## Si–H bond-breaking reaction of Si(SiH3)F2–H, a cluster model for Si, with F⁻(aq), 3 further explicit waters, etchant at 1 mol/L, associative path
PBE0-D3(BJ)/SMD//B3LYP-D4 results
remark: this method missed its lab check; the change with temperature is unreliable
log10(k_Eyring/s⁻¹) per bond at 80 °C with 1 mol/L etchant: -1.0